Calculations on Au₅Lu₂Y in Amm2, No. 38 with DFT-r2SCAN yield a transverse acoustic velocity v_T in polycrystalline form of 1.637 km/s and a Θ_D (elastic) of 197.3 K.

With DFT-r2SCAN, we obtain for melilite-type Y₂Be₂SiO₇ a theoretical energy band gap of 5.91 eV.

With DFT-r2SCAN, we obtain for SnTiZr₂O₈ in C222, No. 21 a ΔE_f of -3.15 eV atom⁻¹.

With DFT (LDA), we obtain for Bi₂CaO₄ in C2/m, No. 12 an atomic volume of 16.7 A^3/atom.

Calculations on Ga₄N₃P in R3m, No. 160 with DFT-PBEsol yield a ΔE_f of -0.34 eV atom⁻¹.

With HISS, we obtain for indium substituting for strontium in RuSrO₃ in I4/mcm, No. 140 (1-in-8 replacement) a cell spin magnetic moment of 15 μB and a maximum site-projected spin moment of 1.269 μB.

With AM05, we obtain for a neutral Zn vacancy (site 3 of 3) in KNaZn3O4 in Cm (27-atom cell, from the pure elements) (remark: doubtful: it includes the strain energy of another functional's geometry) an E_form of 4.63 eV.

Calculations on a (101) film of Ga₂PdSc₃ (film thickness ~9 Å, {310}-oriented with respect to the parent cubic axes, In in place of the outermost Ga) with vdW-DF-cx yield a theoretical energy band gap of 0.00 eV.